Simulation summary

HSE06 on r2SCAN geometries gives a Zn atom (bonded to 4 O; 3.76 Å from the defect) at interstitial H (charge -1; as H on metal; nearest metals In at 1.9 Å, In at 2.0 Å, In at 3.6 Å, In at 3.7 Å and In at 3.7 Å) in low-density a-InGaZnO4 model with ρ = 5.53 g·cm⁻³ (remark: such values missed their lab check; a learned potential made the glass; usually not the lowest form at this charge) a nuclear quadrupole coupling constant C_Q of ⁶⁷Zn of 28.9 MHz.
LAK on r2SCAN geometries gives a Zn atom (bonded to 3 O; to 5 O without the defect; 2.46 Å from the defect) at an O vacancy (charge 0; the missing O was bonded to 1 In, 2 Ga and 1 Zn; nearest metals In at 1.4 Å, Ga at 1.8 Å, Zn at 2.5 Å, Ga at 2.5 Å and Ga at 3.5 Å) in amorphous multicomponent oxide with In, Ga and Zn cations in a mole ratio of 1:2:1 (remark: such values missed their lab check; a learned potential made the glass) a nuclear quadrupole coupling constant C_Q of ⁶⁷Zn of 45.5 MHz.
DFT-r2SCAN gives a Zn atom (bonded to 3 O and 1 H; to 4 O without the defect; 1.81 Å from the defect) at an O vacancy holding one H (charge +1; as H on metal; the missing O was bonded to 4 Zn; nearest metals Zn at 2.0 Å, Zn at 2.1 Å, Zn at 2.2 Å, Zn at 2.6 Å and Zn at 3.6 Å) in amorphous In-Zn-O with In:Zn = 1:5 (remark: such values missed their lab check; a learned potential made the glass; includes a lasting rearrangement of the glass) a nuclear quadrupole coupling constant C_Q of ⁶⁷Zn of -25.5 MHz and a η (EFG) of 0.83.
HSE06 on r2SCAN geometries predicts that a Zn atom (bonded to 4 O; 3.83 Å from the defect) at an O vacancy holding one H (charge -1; as H on metal; the missing O was bonded to 1 Ga and 2 Zn; nearest metals In at 1.6 Å, In at 1.8 Å, Zn at 1.9 Å, Zn at 3.5 Å and In at 3.6 Å) in amorphous multicomponent oxide with In, Ga and Zn cations in a mole ratio of 5:1:3 (remark: such values missed their lab check; a learned potential made the glass; it may ionize in a larger cell; metals trap two of the electrons, and in HSE06 such forms are almost never as stable as charge +1; the sign means little, as η is near 1) has a nuclear quadrupole coupling constant C_Q of ⁶⁷Zn of 18.2 MHz.
HSE06 on r2SCAN geometries predicts that a Zn atom (bonded to 4 O; 3.26 Å from the defect) at an O vacancy (charge +2; the missing O was bonded to 1 Ga and 3 Zn; nearest metals Ga at 2.1 Å, Zn at 2.2 Å, Zn at 2.3 Å, Zn at 2.7 Å and Zn at 3.2 Å) in amorphous In-Ga-Zn oxide (In:Ga:Zn = 2:1:2) (remark: such values missed their lab check; a learned potential made the glass; includes a lasting rearrangement of the glass) has a nuclear quadrupole coupling constant C_Q of ⁶⁷Zn of 24.0 MHz.
HSE06 on r2SCAN geometries predicts that a Zn atom (bonded to 4 O at 1.89 to 2.04 Å) (the higher in coupling of 2 such) in amorphous multicomponent oxide with In, Ga and Zn cations in a mole ratio of 2:1:1 (melt-quench model no. 7, without defects) (remark: such values missed their lab check; a learned potential made the glass; the sign means little, as η is near 1) has a nuclear quadrupole coupling constant C_Q of ⁶⁷Zn of -16.1 MHz.
LAK on r2SCAN geometries gives a Zn atom (bonded to 4 O; 2.61 Å from the defect) at an O vacancy holding one H (charge -1; as H on metal; the missing O was bonded to 1 Ga and 2 Zn; nearest metals Ga at 1.5 Å, Zn at 1.7 Å, Zn at 1.8 Å, Zn at 2.7 Å and Ga at 3.3 Å) in amorphous In-Ga-Zn oxide (In:Ga:Zn = 1:3:6) (remark: such values missed their lab check; a learned potential made the glass; metals trap two of the electrons, and in HSE06 such forms are almost never as stable as charge +1) a nuclear quadrupole coupling constant C_Q of ⁶⁷Zn of 28.7 MHz.
r2SCAN with semicore states predicts that a Zn atom (bonded to 4 O at 1.89 to 2.24 Å) in amorphous Ga-Zn-O with Ga:Zn = 1:2 (melt-quench model no. 2, without defects) (remark: such values missed their lab check; a learned potential made the glass) has a nuclear quadrupole coupling constant C_Q of ⁶⁷Zn of 34.6 MHz.
LAK on r2SCAN geometries gives a Zn atom (bonded to 4 O; 3.04 Å from the defect) at an O vacancy (charge +2; the missing O was bonded to 4 In; nearest metals In at 2.1 Å, In at 2.3 Å, In at 2.6 Å, In at 2.7 Å and Zn at 3.0 Å) in amorphous In-Zn-O with In:Zn = 1:1 (remark: such values missed their lab check; a learned potential made the glass; includes a lasting rearrangement of the glass) a nuclear quadrupole coupling constant C_Q of ⁶⁷Zn of 14.3 MHz.
r2SCAN with semicore states predicts that a Zn atom (bonded to 4 O at 1.90 to 2.11 Å) in amorphous In-Ga-Zn oxide (In:Ga:Zn = 2:1:3) (defect-free, quenched sample 1) (remark: such values missed their lab check; a learned potential made the glass) has a nuclear quadrupole coupling constant C_Q of ⁶⁷Zn of 25.4 MHz.
HSE06 on r2SCAN geometries predicts that a Zn atom (bonded to 4 O at 1.92 to 2.15 Å) in amorphous Ga-Zn oxide (Ga:Zn = 1:5) (defect-free, quenched sample 1) (remark: such values missed their lab check; a learned potential made the glass) has a nuclear quadrupole coupling constant C_Q of ⁶⁷Zn of 21.7 MHz.
LAK on r2SCAN geometries gives a Zn atom (bonded to 5 O; 3.92 Å from the defect) at an O vacancy holding one H (charge +1; as H on metal; the missing O was bonded to 1 In, 1 Ga and 2 Zn; nearest metals Ga at 1.8 Å, Zn at 2.0 Å, In at 2.1 Å, Zn at 2.7 Å and Zn at 3.0 Å) in amorphous multicomponent oxide with In, Ga and Zn cations in a mole ratio of 5:1:6 (remark: such values missed their lab check; a learned potential made the glass) a nuclear quadrupole coupling constant C_Q of ⁶⁷Zn of 22.1 MHz.
HSE06 on r2SCAN geometries predicts that a Zn atom (bonded to 4 O; 2.61 Å from the defect) at interstitial H (charge -1; as a hydroxyl; nearest metals Ga at 2.4 Å, Zn at 2.6 Å, In at 3.0 Å, Ga at 3.1 Å and Zn at 3.3 Å) in amorphous In-Ga-Zn oxide (In:Ga:Zn = 1:3:2) (remark: such values missed their lab check; a learned potential made the glass; metals trap two of the electrons, and in HSE06 such forms are almost never as stable as charge +1; includes a lasting rearrangement of the glass) has a nuclear quadrupole coupling constant C_Q of ⁶⁷Zn of 14.9 MHz.
HSE06 on r2SCAN geometries predicts that a Zn atom (bonded to 5 O; 3.11 Å from the defect) at an O vacancy (charge +2; the missing O was bonded to 1 Ga and 3 Zn; nearest metals Zn at 2.2 Å, Zn at 2.4 Å, Ga at 2.4 Å, Zn at 2.6 Å and Ga at 3.1 Å) in amorphous multicomponent oxide with In, Ga and Zn cations in a mole ratio of 1:1:4 (remark: such values missed their lab check; a learned potential made the glass) has a nuclear quadrupole coupling constant C_Q of ⁶⁷Zn of -6.5 MHz.
DFT-r2SCAN predicts that a Zn atom (bonded to 4 O at 1.98 to 2.05 Å) in amorphous In-Zn-O with In:Zn = 1:3 (melt-quench model no. 2, without defects) (remark: such values missed their lab check; a learned potential made the glass) has a nuclear quadrupole coupling constant C_Q of ⁶⁷Zn of -13.8 MHz and a η (EFG) of 0.26.
LAK on r2SCAN geometries predicts that a Zn atom (bonded to 4 O; 3.08 Å from the defect) at interstitial H (charge -1; as H on metal; nearest metals Zn at 1.8 Å, In at 1.9 Å, Zn at 3.0 Å, Zn at 3.1 Å and In at 3.2 Å) in amorphous multicomponent oxide with In, Ga and Zn cations in a mole ratio of 4:2:3 (remark: such values missed their lab check; a learned potential made the glass; usually not the lowest form at this charge) has a nuclear quadrupole coupling constant C_Q of ⁶⁷Zn of -13.6 MHz.